tetragonal lead thorium telluride (PbThTe) in P4/nmm; PBEsol; atomic volume: 30 Å^3/atom